## WMoN2 (P63/mmc), O substituting for N, 1 in 16
DFT-PBEsol results
ΔE_sub: 0.0 eV